DFT results

optB88-vdW//r²SCAN+rVV10 gives the reaction OH* + SiMe3(NHSiMe3) → hmds* + H2O (SiMe3(NHSiMe3) = hexamethyldisilazane) on a-HfO₂ (6.7 OH/nm²) (1.19 nm² of surface per supercell) (remark: not checked against measurements; one patch of a glass that a learned potential made) a reaction energy (from the separated reactants to the adsorbed products) of -0.31 eV, a reaction energy (from the separated reactants to the separated products) of 0.66 eV, a reaction energy (from the separated reactants to the separated products, with the surface annealed) of 0.37 eV and a desorption energy of the gaseous product of 0.97 eV. transition-state theory on ωB97M(2)//PBE0-D3(BJ) gives the gas-phase reaction AlCp3 + H2O → AlCp2(OH) + CpH (remark: not checked against measurements; the reactants first form a complex; the barrier from the reactants' complex may be much higher) a log10 of the rate per molecule in s⁻¹ under 100 Pa of the co-reactant (200 °C) of 4.1, a log10 of the rate per molecule in s⁻¹ under 100 Pa of the co-reactant (300 °C) of 3.7 and a log10 of the rate per molecule in s⁻¹ under 100 Pa of the co-reactant (400 °C) of 3.4. optB88-vdW//rev-vdW-DF2 gives the dissociation step *Ru(C₂H₅)(CO)₂ → *Ru(C₂H₅)(CO) + *CO on the (101̄1) facet of Ru (remark: this method puts whole depositions too far uphill) a reaction energy (each species adsorbed separately) of -0.09 eV. transition-state theory on rev-vdW-DF2//r²SCAN+rVV10 predicts that the reaction O-H* + HfCl4 → O-HfCl3* + HCl at a full inhibitor layer of acetylacetone (enol) (bound by Hacac + OH* → C5H7O2* + H2O; 2.0 per nm²) on a-TiO₂ (4.1 OH/nm²) (1.46 nm² surface unit cell, gas-phase pressure of 10 Pa) (remark: not checked against measurements; one patch of a glass that a learned potential made; with estimated vibrations) has a log10 of the net rate per site in s⁻¹, ignoring competing reactions (150 °C) of 4.0, a log10 of the net rate per site in s⁻¹, ignoring competing reactions (250 °C) of 4.1 and a log10 of the net rate per site in s⁻¹, ignoring competing reactions (350 °C) of 4.1. transition-state theory on optB88-vdW//r²SCAN+rVV10 gives the reaction O-H* + HfCl4 → O-HfCl3* + HCl on β-phase Si₃N₄(0001) covered by 6.0 OH and 6.0 NH per nm² (1.50 nm² surface unit cell, gas-phase pressure of 10 Pa) (remark: not checked against measurements; the slab has a lower form) a Arrhenius activation energy of desorption of the gaseous product (250 °C) of 0.33 eV and a log10 of the rate constant of desorption of the gaseous product in s⁻¹ (250 °C) of 11.5. RPBE on r²SCAN geometries predicts that vacancy-assisted Ag migration in Mo₂N [I4₁/amd, no. 141] (on the Mo sublattice, in a pair with one Mo vacancy) (remark: not checked against measurements; the host's order may not be its lowest; the perfect host can distort, which makes this less sure; the ideal crystal is unstable in this method; may not be converged with the cell's size) has a solute-vacancy binding energy (positive if they attract) of 0.45 eV. optB88-vdW//PBE0-D3(BJ) predicts that the gas-phase reaction SiI2(CH3)2 → SiI2CH2 + CH4 (remark: the same calculation in ωB97M-V missed its lab check on main-group barriers) has an activation enthalpy at 298 K (one step) of 353.5 kJ/mol. HSE06 (relaxed in HSE06) predicts that F on O's site in amorphous In-Zn oxide (In:Zn = 5:1) (at an O site originally bonded to Zn at 1.93 Å, In at 2.10 Å, In at 2.14 Å) (remark: a learned potential made the glass; not checked against measurements; one site in one model) has a reaction energy of filling the O vacancy (negative if favourable) (from ½F2, charge 0 when empty and +1 when filled, Fermi level at the conduction band minimum) of -5.34 eV and a reaction energy of filling the O vacancy (negative if favourable) (from ½F2, charge +2 when empty and +1 when filled, Fermi level at the conduction band minimum) of -3.92 eV.